Computed values

K2 Mg5 Sn3 (I4/mmm), substitutional Au impurity at the Mg site (AuMg) (14-fold site), x_Au = 20%
functional: r2SCAN meta-GGA
density of states within about 0.4 eV of the Fermi level: 0.374 states/eV per atom

C3 Nb2 Ta1 (P2/m), neutral Ta-site vacancy (VTa), calculated in a cell of 24 atoms
functional: r2SCAN meta-GGA
density of states within about 0.4 eV of the Fermi level: 0.299 states/eV per atom

B20 MnSi (P2<sub>1</sub>3), substitutional Zn impurity at the Si site (ZnSi), x_Zn = 12.5%
functional: DFT (PBEsol)
density of states within about 0.4 eV of the Fermi level: 0.774 states/eV per atom
spin polarisation near the Fermi level: -13.25 %
net spin moment of the cell: 8.963 μB
largest spin moment on one atom: 1.491 μB

Hf3 Se7 Ta1 Te1 (P3m1), substitutional Re impurity at the Ta site (ReTa), substituted fraction x = 1/4
functional: rVV10
density of states within about 0.4 eV of the Fermi level: 0.222 states/eV per atom

C3 Hf1 Ta2 (C2/m), substitutional O impurity at the C site (OC) (site 1 of 2), substituted fraction x = 1/15
functional: AM05
density of states within about 0.4 eV of the Fermi level: 0.272 states/eV per atom

Mo3 Si8 W1 (C2/m)
functional: DFT (PBEsol)
density of states within about 0.4 eV of the Fermi level: 0.122 states/eV per atom

Co2 Sc1 Ta1 (P4/mmm)
functional: r2SCAN meta-GGA
density of states within about 0.4 eV of the Fermi level: 0.504 states/eV per atom
spin polarisation near the Fermi level: 70.70 %
largest spin moment on one atom: 1.398 μB

Cu1 Sb1 Sr1 (P6<sub>3</sub>/mmc), neutral Cu interstitial (Cu<sub>i</sub>), calculated in a cell of 24 atoms
functional: r2SCAN meta-GGA
remark: doubtful
density of states within about 0.4 eV of the Fermi level: 0.175 states/eV per atom

C2 Si1 W1 (P3m1), substitutional B impurity at the C site (BC) (next to 3 Si and 1 W), substituted fraction x = 1/18
functional: DFT (PBE)
density of states within about 0.4 eV of the Fermi level: 0.267 states/eV per atom

Pd1 Se2 (Pa-3), neutral Pd-site vacancy (VPd), calculated in a cell of 24 atoms
functional: r2SCAN meta-GGA
density of states within about 0.4 eV of the Fermi level: 0.554 states/eV per atom

Nb4 S3 Se2 Te3 (Pm)
functional: PBE+D3(BJ)
density of states within about 0.4 eV of the Fermi level: 0.699 states/eV per atom

Co1 Ni1 Si4 (P4/mmm), neutral Ni-site vacancy (VNi), 24-atom supercell at -2% (001) epitaxial strain
functional: RPBE
density of states within about 0.4 eV of the Fermi level: 0.241 states/eV per atom

P (Cmce), neutral P interstitial (P<sub>i</sub>), calculated in a cell of 24 atoms
functional: DFT-LDA
density of states within about 0.4 eV of the Fermi level: 0.213 states/eV per atom

Bi1 Sb1 V3 (R-3m)
functional: r2SCAN meta-GGA
density of states within about 0.4 eV of the Fermi level: 0.820 states/eV per atom

C2 Nb1 V1 (R-3m)
functional: LAK
density of states within about 0.4 eV of the Fermi level: 0.432 states/eV per atom

Ge2 Sn1 (P-3m1), substitutional Bi impurity at the Sn site (BiSn), substituted fraction x = 1/8
functional: DFT-LDA
density of states within about 0.4 eV of the Fermi level: 0.195 states/eV per atom

C1 N2 Sc1 Zr2 (P3m1), substitutional Nb impurity at the Zr site (NbZr) (next to 3 C and 3 N), x_Nb = 25%
functional: PBEsol+SOC
density of states within about 0.4 eV of the Fermi level: 0.245 states/eV per atom

delta3-MoN
functional: DFT (PBE)
density of states within about 0.4 eV of the Fermi level: 0.403 states/eV per atom

Au
functional: RPBE
density of states within about 0.4 eV of the Fermi level: 0.318 states/eV per atom
shear modulus (Hill average): 16.16 GPa
Young's modulus (Hill average): 46.43 GPa
elastic constant C11: 135.5 GPa
elastic constant C12: 115.9 GPa
elastic constant C44: 22.62 GPa
measured: shear modulus = 28 GPa (fcc, 293 K), Young's modulus = 80 GPa (fcc, 298 K), C11 = 189 GPa (fcc), C12 = 163.8 GPa (fcc, single crystal, 298 K), C44 = 42 GPa (cubic, single crystal, 296.5 K)

B1 Co2 (I4/mcm), substitutional C impurity at the B site (CB), substituted fraction x = 1/8
functional: DFT-LDA
density of states within about 0.4 eV of the Fermi level: 1.124 states/eV per atom
spin polarisation near the Fermi level: -45.59 %
net spin moment of the cell: 13.98 μB
largest spin moment on one atom: 0.930 μB

N2 Ta1 W1 (Pmm2)
functional: TPSS
density of states within about 0.4 eV of the Fermi level: 0.391 states/eV per atom

Si4 Ti3 Zr1 (Cmc2<sub>1</sub>), substitutional Al impurity at the Si site (AlSi) (site 3 of 3), substituted fraction x = 1/16
functional: DFT (PBE)
density of states within about 0.4 eV of the Fermi level: 0.425 states/eV per atom

Hf1 Si2 Ti1 (P2<sub>1</sub>/m)
functional: DFT (PBE)
remark: doubtful: the average over energy may be far from the value at the Fermi level itself, and can even change the other way
density of states within about 0.4 eV of the Fermi level: 0.371 states/eV per atom

MnFe3 (Pm-3m)
functional: DFT (PBEsol)
remark: doubtful
density of states within about 0.4 eV of the Fermi level: 1.565 states/eV per atom

C3 Ge1 Si3 Sn1 (P3m1)
functional: DFT-LDA
density of states within about 0.4 eV of the Fermi level: 0.128 states/eV per atom

Nb1 O6 Ta1 Ti1 (C2/m)
functional: DFT (PBEsol)
density of states within about 0.4 eV of the Fermi level: 0.324 states/eV per atom

Co1 Ru1 Si4 (C2/m)
functional: r2SCAN meta-GGA
density of states within about 0.4 eV of the Fermi level: 0.325 states/eV per atom

Sn4GeSi3 (R3m), B substituting for Si (next to 3 Ge and 1 Si), under +1% of biaxial strain in the (0001) plane, 1 in 12
functional: DFT-LDA
density of states within about 0.4 eV of the Fermi level: 0.162 states/eV per atom

As1 Cu3 Se4 (I-42m), substitutional Ge impurity at the As site (GeAs), substituted fraction x = 1/4
functional: DFT (PBE)
density of states within about 0.4 eV of the Fermi level: 0.371 states/eV per atom

AuCu3-type LaSn<sub>3</sub>
functional: DFT-LDA
density of states within about 0.4 eV of the Fermi level: 0.562 states/eV per atom

A15 Ti<sub>3</sub>Ir
functional: DFT (PBE)
density of states within about 0.4 eV of the Fermi level: 1.332 states/eV per atom

Al3 Ga1 N3 P1 (P3m1)
functional: DFT (PBEsol)
density of states within about 0.4 eV of the Fermi level: 0.074 states/eV per atom